DFT results

Calculations on Ba$_4$HIN$_2$ [R$\bar{3}$m, #166] with r²SCAN+rVV10 yield a CBM effective mass of 0.77 m_0. Calculations on La$_3$NO$_2$ [Fddd, #70] with DFT-r2SCAN yield a luminous transmittance of a 10 nm thick film of 90 %, a bandwidth of hyperbolic dispersion of 0.00 eV and an average interband contribution to Im(ε) in the 800–2500 nm range of 1.4. With DFT-r2SCAN, we obtain for Cs3Pt2O4 [Cmcm] a CBM effective mass of 13.00 m_0. With DFT-r2SCAN, we obtain for GeMg$_2$Ru$_2$Sn [P4mm, #99] a CIE 1976 lightness of 76, an a* of 1, a b* coordinate in CIELAB colour space of 10 and a C* value in CIELAB color space of 10.